With HISS, we obtain for Si$_{\mathrm{C}}$-Mg$_{\mathrm{Si}}$ in 4H-SiC (quasi-cubic (k) C and Si sites, total magnetic moment 1 μ_B for q = +1 and 0 μ_B for q = 0, metastable configuration for q = +1) (remark: one charge is never the lowest (negative U); such values missed their lab check) a spectral width of the emission at T = 0 K (e⁻ capture, initial q = +1) of 0.33 eV.
With HISS, we obtain for v$_{\mathrm{O}}$-C$_{\mathrm{O}}$ in monoclinic HfO$_{2}$ (on O bonded to 4 Hf at 2.20 Å on average and O bonded to 3 Hf at 2.08 Å on average, magnetization 1 μB per cell at charge +1 and 0 μB per cell at charge 0) (remark: one charge is never the lowest (negative U); such values missed their lab check) a spectral width of the emission at T = 0 K (e⁻ capture, initial q = +1) of 0.51 eV.